Calculated properties

With r²SCAN ΔSCF on r²SCAN+rVV10 geometries, we obtain for a Hf atom (in C4H12HfN2; bonded to 2 N, and to 3 N of the surface) of the adsorbed product of the step N-H* + N-Hf(NMe2)3* → (N)2Hf(NMe2)2* + HNMe2 (earlier: Hf(NMe2)4 binds at N-H and loses NMe2 as HNMe2) on β-Si3N4(0001) with 6.0 NH2 and 6.0 NH per nm² (coverage 0.67 per nm²) (remark: its lab check passed, but had no case like this; its calibration, in a metal, may not carry over; the product may have lower forms; less sure for a transition metal in a compound) a Hf 4f7/2 core-level binding energy (CLBE, from the surface's pre-adsorption vacuum level, aligned to one measured peak) of 19.26 eV. With transition-state theory on rev-vdW-DF2//r²SCAN+rVV10, we obtain for Ge2H6 adsorbed on methylated amorphous SiO$_2$ with 2.8 Si-CH$_3$/nm² and 1.4 OH/nm² (model of SiOCH) (1.45 nm² cell, gas at 10 Pa) (remark: not checked against measurements; one patch of a glass that a learned potential made; the slab may have a lower form) a base-10 logarithm of the equilibrium fractional coverage of the intact adsorbate at 250 °C, without reactions of -8.5. With HISS, we obtain for a C dangling bond (backed by three Si) with added F near the interface of nitrided SiO2 on the polar faces of 4H-SiC (1.0 Å into the 4H-SiC from interface 2, the C face, (000-1), of 4H-SiC against nitrided SiO2) (remark: one site in one model; shallow levels aren't counted; a lower structure may be missing) an energetically favoured defect charge q throughout the energy gap of 4H-SiC of 0.00 e. Calculations on zinc blende ZnO with Be on 50% of the cation sites (stress-free, one quasi-random Zn24Be24O48 cell) with r²SCAN+rVV10 yield a Bader charge of Zn (average) of 1.27 e, a Bader charge of Be (average) of 1.76 e and a Bader charge of O (average) of -1.52 e. Calculations on the reaction Si2H6(g) + H* → SiH3* + SiH4(g) (exchange with a surface group; the molecule's Si atom gives one of its own H atoms to the leaving group, and takes the surface's) at a surface Si atom at a step's edge on H-passivated Si(001)-(2×1) with nonrebonded SB step edges (4.73 nm² cell) with transition-state theory on HSE06-D3(BJ)//r²SCAN+rVV10 (remark: not checked against measurements) yield a log10 of the rate coefficient in s⁻¹ for crossing the barrier out of the adsorbed state at 800 °C of 4.3 and a log10 of the rate coefficient in s⁻¹ for crossing the barrier out of the adsorbed state at 1000 °C of 5.5. Calculations on S-doped Σ5 (001) twist grain boundary in fcc Rh (one solute atom per 0.72 nm²) with r2SCAN (remark: this method missed its lab check) yield a segregation energy at the preferred site with respect to the substitutional position in bulk Rh (negative = exothermic) of -1.37 eV. Calculations on Y-substituted wurtzite GaN (4.17% cation-site substitution) (stress-free, one quasi-random Ga46Y2N48 cell, single domain) with r2SCAN (remark: not checked against measurements) yield a piezoelectric stress coefficient e$_{33}$ of 0.85 C m⁻², a piezoelectric stress coefficient e$_{31}$ of -0.44 C m⁻², a piezoelectric stress coefficient e$_{15}$ of -0.30 C m⁻² and an e31,f piezoelectric coefficient of a substrate-clamped film of -0.68 C m⁻². Calculations on the reaction Hf(NEtMe)4 → C12H31HfN4* + H* (by C-H scission; Hf(NEtMe)4 = tetrakis(ethylmethylamido)hafnium) at a full inhibitor layer of acetic acid (bound by AcOH → C2H3O2* + ½ H2; 7.4 per nm²), less one molecule per cell, on bare W(110) surface (1.48 nm² cell) with optB88-vdW//r²SCAN+rVV10 (remark: not checked against measurements) yield a ΔE$_{rxn}$ (separated reactants → adsorbed products) of 0.92 eV. With ωB97X-D3(BJ), we obtain for the reactant complex (RC) for the ligand-exchange reaction WCl$_5$ + SiH$_3$N(CH$_3$)$_2$ → W(N(CH$_3$)$_2$)Cl$_4$ + SiH$_3$Cl in the gas phase (doublet) an entropy relative to the separated reactants at 298 K and 1 bar of -193.9 J/(mol K), a Hirshfeld partial charge summed over the first reactant's atoms of -0.16 e and a sum of atomic spin populations over the first reactant of 0.98. Calculations on Ir on Hf's site in monoclinic HfO2 (P21/c) (charge -3) with r2SCAN (remark: such values missed their lab check) yield an initial-state O 1s ΔBE referenced to the defect-free host (1 atom, distance to defect center 3.1 Å, algebraic maximum over 3 nonequivalent sites at that distance) of -0.66 eV, an initial-state ΔE$_B$(O 1s), defective minus perfect crystal, for a single atom 3.2 Å from the defect centre (lower signed value of 2 site types there) of -1.35 eV, an initial-state ΔE$_B$(O 1s) w.r.t. perfect crystal (one atom at r = 3.2 Å from defect center, higher-valued of 2 site types at this r) of -0.52 eV, a ΔE$_B$(O 1s) w.r.t. perfect bulk (initial-state approx., 1 atom, 3.5 Å from defect center) of -0.54 eV and a ΔE$_B$(O 1s) w.r.t. perfect bulk (initial-state approx., 1 atom, 4.0 Å from defect center) of -0.73 eV. Calculations on Na$_{Mg}$ in MgAl$_2$O$_4$ spinel with DD-RSH-CAM (remark: a lower state may be missing; this method missed its lab check on levels) yield a luminescence band width at 300 K for capture of an electron by the defect with charge 0 of 0.89 eV. Calculations on gaseous AlH2(SMe) with PBE0-D3(BJ) yield a molecular dipole moment of 1.44 D, an E$_{HOMO}$ of -7.23 eV, a computed HOMO–LUMO gap of 5.90 eV, a zero point energy of 138.0 kJ/mol, a S° at T = 298 K of 308 J/(mol K) and a harmonic IR peak position of the most intense band of 755 1/cm. Calculations on In$_{Sn}$ in cassiterite (SnO$_2$) with HSE06 (remark: a lower state may be missing; a charge may not be stable; the carriers may be the host's own; a further charge may be stable; not checked against measurements) yield a most positive thermodynamically stable charge state of 1 e. Calculations on the gas-phase ligand exchange Ni(CH2CHCH2)Cp + AlCl3 → Ni(CH2CHCH2)Cl + AlCpCl2 with r²SCAN-D4//ωB97X-D3(BJ) (remark: not checked against measurements) yield a TS enthalpy at 298 K relative to separated reactants (singlet pathway, step 1 of 2) of -34.8 kJ/mol. With rev-vdW-DF2, we obtain for an ordered monolayer of the carboxylic acid C12H22O2 (R-COOH → RCOO* + ½ H2, R = undec-10-enyl) on pristine Cu(111) (5.21 molecules per nm², 2 per cell) (remark: this kind of calculation missed its lab check; such tilts were far too large) an average inclination of the tails to the substrate normal of 25.5 °. Calculations on an H atom (of a hydroxyl; nearest O at 0.997 and 1.76 Å; its O has Ga at 1.86 Å (which has 4 O), Ga at 1.93 Å (4 O)) at interstitial H (charge +1; as a hydroxyl; nearest metals Ga at 2.4 Å, Ga at 2.5 Å, Zn at 2.9 Å, Zn at 3.1 Å and Ga at 3.2 Å) in low-density amorphous InGaZnO$_4$ (5.24 g/cm³) with LAK on r²SCAN geometries (remark: such values missed their lab check, which had only other elements; a learned potential made the glass) yield a ²H quadrupole coupling constant C_Q of 0.201 MHz and a quadrupole asymmetry parameter η of 0.14. Calculations on a random distribution of osmium vacancies in OsAl (Pm-3m) (6.1 per 100 lattice sites, or 12% of the Os sites) with PBEsol yield a D$_{calc}$ of 12.1 g/cm³ and a (V − V$_{perfect}$)/V$_{perfect}$ at equal number of lattice sites (uncertainty ≥ 0.5 pp) of -1.1 %. With harmonic transition-state theory on optB88-vdW//rev-vdW-DF2, we obtain for the loss of one H atom from adsorbed N(CH$_3$)$_2$ to the Mo(321) surface, leaving CH$_3$NCH$_2$* and H* (remark: the same calculation in rev-vdW-DF2 missed its lab check on barriers) a log10 of the forward rate constant in s⁻¹ at 200 °C of 8.0, a log10 of the forward rate constant in s⁻¹ at 300 °C of 8.9, a log10 of the forward rate constant in s⁻¹ at 400 °C of 9.4 and a log10(k$_{rev}$/s⁻¹) at 300 °C, per site at unit coverages of 5.8. Calculations on the reaction SiH3OCH(CH2N(CH3)2)(CH3)* → dmap* + SiH3* on Ni/Si-terminated NiSi(010) (axes b < a < c) (dmap: 1-dimethylamino-2-propoxide) with RPBE//rev-vdW-DF2 (remark: not checked against measurements; a pose with a barely broken bond is lower) yield a ΔE$_{rxn}$ (species adsorbed separately) of -0.94 eV. With LDA on r²SCAN+rVV10 geometries, we obtain for a wurtzite-structured AlN(0001) thin film with cobalt (0001) top and bottom electrodes shorted together (8 cation planes thick, hcp Co strained to fit the film, abrupt single-domain model) (remark: the same calculation in HSE06 missed its lab check; an electrode reconstructed) an electron barrier Φ$_e$ at the interface with negative bound polarization charge of 2.56 eV, a Schottky barrier for electrons Φ$_{Bn}$ (P toward the contact) of 2.63 eV, a hole barrier Φ$_h$ at the interface with negative bound polarization charge of 1.76 eV and a depth of the valence-band maximum below the electrode Fermi level (P toward the interface) of 1.69 eV. Calculations on Ru(EtCp)2 adsorbed on hydroxylated α-Al2O3(0001), with 15.3 bridging OH per nm² (coverage 0.73 per nm², intact) with rev-vdW-DF2//r²SCAN+rVV10 (remark: not checked against measurements) yield an adsorption energy E$_{ads}$ (negative = exothermic) of -0.89 eV. With rev-vdW-DF2, we obtain for Ti(CH3CH(CH3)OH)(CH3CH(CH3)O)N adsorbed on N/Ti-terminated TiN(100) a longest C-O bond length in the adsorbate of 1.47 angstrom and a titanium–nitrogen bond length in the adsorbate of 1.74 angstrom. With ωB97X-D3(BJ), we obtain for gaseous HfCl2(NH2)⁺ (singlet, cation of: amidodichlorohafnium) a stockholder (Hirshfeld) charge on Hf of 1.11 e, a Hirshfeld (stockholder) charge of each Cl atom of -0.06 e and a Hirshfeld fragment charge of the amide (NH2) ligand of 0.02 e. Calculations on the MnP-type NiSi(010) / 4 atomic planes of bcc Ta(110) / MnP-type NiSi(010) junction (listed from the bottom up, matched at 3:11:3 surface cells, strained by up to 1.1%, each crystal's close-packed rows turned from the last one's by 7° then 7°) with r2SCAN (remark: an idealized interface; a lower structure may exist) yield an interlayer spacing (between the Ta and the upper NiSi) of 2.12 Å, a minimum Ta–Si separation between Ta and the overlying NiSi of 2.52 angstrom and a minimum Ta–Ni separation between Ta and the overlying NiSi of 2.55 angstrom. Calculations on the aqueous conversion of [FeF3(OH)(H2O)2]⁻ (distorted octahedral, sextet) to [FeF3(OH)]⁻ (tetrahedral, sextet) (balanced by liquid water) with PBE0-D3(BJ)/SMD//B3LYP-D4 with no outer waters (remark: not checked against measurements) yield a ΔG°(25 °C) of -28.7 kJ/mol. Calculations on an isolated pair of neutral Pd and La atoms (lowest electronic state found, relative to the separate atoms) with scalar-relativistic Hartree-Fock (remark: not checked against measurements) yield an interatomic potential energy U(r) at r = 1.4 Å of 40.69 eV, an interatomic potential energy U(r) at r = 1.5 Å of 25.21 eV, an interatomic potential energy U(r) at r = 1.6 Å of 15.36 eV, an interatomic potential energy U(r) at r = 1.8 Å of 5.280 eV, an interatomic potential energy U(r) at r = 2 Å of 1.368 eV and an interatomic potential energy U(r) at r = 2.2 Å of -0.135 eV. With scalar-relativistic r²SCAN, we obtain for an isolated pair of neutral K and Ta atoms (lowest electronic state found) an energy separation of the two lowest-lying electronic configurations found at an internuclear distance of 0.9 Å of 0.55 eV, an energy separation of the two lowest-lying electronic configurations found at an internuclear distance of 1 Å of 0.37 eV, an energy separation of the two lowest-lying electronic configurations found at an internuclear distance of 1.1 Å of 0.02 eV, an energy separation of the two lowest-lying electronic configurations found at an internuclear distance of 1.2 Å of 0.28 eV, an energy separation of the two lowest-lying electronic configurations found at an internuclear distance of 1.3 Å of 0.82 eV and an energy separation of the two lowest-lying electronic configurations found at an internuclear distance of 1.4 Å of 0.91 eV. With transition-state theory on ωB97M(2)//PBE0-D3(BJ), we obtain for the gas-phase reaction Ge(NMe2)4 + H2S → Ge(NMe2)3(SH) + HNMe2 (remark: not checked against measurements; the barrier from the reactants' complex may be much higher) a base-10 logarithm of the per-molecule reaction rate in s⁻¹ at 200 °C and p(co-reactant) = 100 Pa of -5.4, a base-10 logarithm of the per-molecule reaction rate in s⁻¹ at 300 °C and p(co-reactant) = 100 Pa of -4.1 and a base-10 logarithm of the per-molecule reaction rate in s⁻¹ at 400 °C and p(co-reactant) = 100 Pa of -3.1. Calculations on Se$_{Ge}$ in diamond-cubic Ge (Fd-3m) (neutral) with PBEsol (remark: rough, as its electronic state depends on the k-points; the host's gap nearly or wholly closes in this functional; the force constants are rough) yield a smallest eigenvalue of the on-site force-constant matrix of Se of 5.3 eV/Å², a Se self-force constant in the principal direction of intermediate stiffness of 5.3 eV/Å² and an on-site IFC of Se (stiffest axis) of 6.4 eV/Å². Calculations on S substituting for Al at the coincidence interface of Al3Sc(111) with Ti-terminated TiN(111) (one solute atom per 0.87 nm², matched at 1:4 surface cells, rotated by 0°, TiN strained by -3.4% and -3.4%) with r2SCAN (remark: this method missed its lab check; an idealized interface, with no sites tried inside the TiN; the conductor would break within itself first) yield a Rice-Wang change in work of separation per solute atom, solute on the Al$_3$Sc fracture surface (negative if embrittling) of -1.08 eV and a change in ideal work of separation per unit area on solute segregation, solute remaining on the Al$_3$Sc surface of -0.20 J m⁻². Calculations on Sb$_{Ga}$ in α-Ga$_2$O$_3$ (neutral, 1e20 defects/cm³, averaged over directions) with HSE06 (partly with r²SCAN force constants) + T-matrix and Boltzmann transport (remark: the same calculation in r2SCAN missed its lab check) yield a κ$_L$ (300 K, boundary MFP 20 nm) of 5.13 W m-1 K-1, a κ$_L$ (300 K, boundary MFP 100 nm) of 7.46 W m-1 K-1 and a κ$_L$ (300 K, boundary MFP 1000 nm) of 10.6 W m-1 K-1. Calculations on P$_{Ga}$ in zinc-blende GaAs (charge +2, no free-carrier scattering, 1e20 defects/cm³) with PBEsol (partly with r²SCAN force constants) + T-matrix and Boltzmann transport (remark: the same calculation in r2SCAN missed its lab check on dopants that give free carriers; the defect's scattering is probably a little low) yield an average phonon-defect scattering rate at 0.5 THz due to force-constant changes only of 0.0044 ns⁻¹, an average phonon-defect scattering rate at 1 THz due to force-constant changes only of 0.083 ns⁻¹, an average phonon-defect scattering rate at 1.5 THz due to force-constant changes only of 1.9 ns⁻¹, an average phonon-defect scattering rate at 2 THz due to force-constant changes only of 27 ns⁻¹, an average phonon-defect scattering rate at 3 THz due to force-constant changes only of 41 ns⁻¹ and an average phonon-defect scattering rate at 4 THz due to force-constant changes only of 11 ns⁻¹.